First-principles data

According to r2SCAN+rVV10, ordered Hg$_{0.5}$Zn$_{0.5}$Se in Pmn2$_1$ has an electric field gradient V$_{zz}$ at Hg of -5.38 ×10²¹ V/m², a η$_Q$(Hg) of 0.40, a magnitude of C$_Q$(Hg) of 50.3 MHz and a highest NQR transition frequency for Hg of 25.8 MHz.
At the r2SCAN + spin-orbit coupling level, KVCl$_2$F$_2$ in Cmmm shows a magnetic anisotropy constant K of 0.054 MJ/m³ and a magnetocrystalline energy of 0.041 meV per magnetic atom.